We ran r2SCAN on GaAl2As3 in Imm2 and found that its density ρ is 4.223 g/cc, its ⟨dNN⟩ is 2.456 angstrom, its lattice parameter a is 4.016 angstrom, its unit-cell parameter b is 12.04 angstrom, its c lattice constant is 5.669 angstrom and its mean As-site bond distance (CN = 4) is 2.457 angstrom.
When h-BN in P63/mmc (at 1.5 GPa) is calculated with rev-vdW-DF2, the lattice parameter a is 2.506 angstrom, the c lattice constant is 6.326 angstrom, the density ρ is 2.395 g/cc, the ⟨dNN⟩ is 1.447 angstrom, the distance from nitrogen to the closest atom in its first coordination shell is 1.447 angstrom and the longest center-to-vertex distance in the N coordination polyhedron is 1.447 angstrom. Measurements on BN (hexagonal (layered), P63/mmc) at ambient pressure find a = 2.504, c = 6.661 Å. Measurements on BN (hexagonal, P63/mmc) at ambient pressure find a density of 2.25 g/cm³ (theoretical).